Compound & Space group & Method & Electronic contribution to the dielectric constant from r2SCAN \\
\hline
Ruddlesden–Popper PbCs$_2$I$_2$Cl$_2$ & - & r2SCAN & 3.50 \\
BaB$_2$O$_4$ & P2$_1$2$_1$2$_1$, orthorhombic & r2SCAN & 2.69 \\
Mg$_2$AsN$_3$ & Cmc2$_1$, orthorhombic & r2SCAN & 4.41 \\
HgBrCl & P2$_1$2$_1$2$_1$, orthorhombic & r2SCAN & 3.72 \\
BiCsS$_2$ & P6$_3$/mmc, hexagonal & r2SCAN & 7.01 \\
K$_2$CsP & Fm$\bar{3}$m, cubic & r2SCAN & 5.81 \\
AlMgF$_5$ & Immm, orthorhombic & r2SCAN & 1.91 \\
PtPbF$_6$ & R$\bar{3}$, rhombohedral & r2SCAN & 3.26 \\
Sn$_3$Na$_2$O$_7$ & C2/m, monoclinic & r2SCAN & 3.18 \\
AgRb$_2$As & Cmcm, orthorhombic & r2SCAN & 5.96 \\
CuKSe & P6$_3$/mmc, hexagonal & r2SCAN & 6.56 \\
Ba$_4$As$_2$O & Cmce, orthorhombic & r2SCAN & 7.43 \\
β-BiI & - & r2SCAN & 8.31 \\
CdSbS2Cl & Pnma & r2SCAN & 7.34 \\
CoNaS$_2$ & R$\bar{3}$m, rhombohedral & r2SCAN & 9.76 \\
cristobalite-like GeSe$_2$ & I$\bar{4}$2d, tetragonal & r2SCAN & 6.65 \\